Formula; Space group; System; Functional; Remark; Result
Pd2Ni2Zn3(100) surface; R-3m; 10.0 Å film; MACE-MPA-0 (machine-learned potential); -; surface energy γ 1.6 J/m²
Cr3PtN; R-3m; -; WC; "not the ground state; doubtful"; DOS within ~0.4 eV of EF 1.273 states/eV per atom